Calculated properties

r2SCAN+rVV10 predicts that the band of the Si-O stretch of O bonded to Mo and Si (mixed with the symmetric Mo-O stretch of O bonded to Mo and Si; the higher in wavenumber of 2 such; one mode per cell) at the reacting site before the step O-H* + (O)2MoCl3* → (O)3MoCl2* + HCl (earlier: MoCl5 binds at O-H and loses Cl as HCl, then the grafted group loses Cl as HCl to another O-H) on amorphous SiO₂ with 4.1 OH/nm² (simulation cell of 1.5 nm²) (remark: not checked against measurements; one small patch, and a learned potential made the glass; noisy force constants) has a per-cell infrared absorption intensity for light polarized normal to the surface of 270 km/mol.
DFT-PBEsol predicts that the band of the Hf-N stretch of N bonded to two C and Hf (mixed with the rock of CH3 bonded to C; 2 modes per cell) at the reacting site after the step Hf(NEtMe)4 → Hf(NEtMe)3* + NEtMe* on p(2×2) buckled-dimer reconstruction of clean Si(100) (simulation cell of 1.2 nm²) (remark: not checked against measurements; the product may have lower forms; rough, from few k-points) has a per-cell infrared absorption intensity summed over x and y in the surface plane of 74 km/mol.